{"formula": "Ir5Pd2P3", "sg": "Cmcm, No. 63", "xc": "r2SCAN meta-GGA", "atomic volume [Å³/atom]": 14}
{"formula": "Cu3SnS5", "sg": "R3m, No. 160", "xc": "DFT (PBEsol)", "formation energy from the elements [eV atom⁻¹]": -0.3}
{"formula": "Fe3F8", "sg": "C2/m", "xc": "r2SCAN+U+rVV10", "calculated density [g cm⁻³]": 3.79, "formation energy with respect to competing phases [meV/atom]": 79}
{"formula": "KSrCl3", "sg": "Pnma", "xc": "GW (G0W0@r2SCAN)", "calculated energy band gap [eV]": 8.6}
{"formula": "NaTbO2", "sg": "I41/amd, No. 141", "xc": "HSE06 hybrid DFT", "calculated density [g cm⁻³]": 6.42, "formation energy with respect to competing phases [meV/atom]": -110}
{"formula": "SiHF3", "sg": "P21/c, No. 14", "xc": "r2SCAN+D4", "calculated density [g cm⁻³]": 2.08, "formation energy with respect to competing phases [meV/atom]": 0}
{"formula": "ThZr2S4", "sg": "P2/m, No. 10", "xc": "r2SCAN meta-GGA", "calculated density [g cm⁻³]": 5.83, "formation energy with respect to competing phases [meV/atom]": 116, "E_coh [eV atom⁻¹]": 6.10, "density of states at the Fermi energy [per eV per atom]": 0.56}
{"formula": "HfTiV", "sg": "Imma, No. 74", "xc": "r2SCAN meta-GGA", "net magnetization [μ_B/atom]": 0.9}
{"formula": "Li2V(PO4)F2", "sg": "Pc", "xc": "r2SCAN+U", "remark": "the magnetic order is undecided", "net magnetization [μ_B/atom]": 0.2}
{"formula": "CdUF6", "sg": "P21/m, No. 11", "xc": "r2SCAN meta-GGA", "net magnetization [μ_B/atom]": 0.0}
{"formula": "VCl2", "sg": "Pnnm, No. 58", "xc": "r2SCAN+rVV10", "formation energy from the elements [eV atom⁻¹]": -1.7, "expt.": "VCl2 (P-3m1): formation enthalpy -452 kJ/mol (298 K)"}
{"formula": "Tl2GeF6", "sg": "Fm-3m, No. 225", "xc": "r2SCAN+rVV10", "formation energy from the elements [eV atom⁻¹]": -2.5}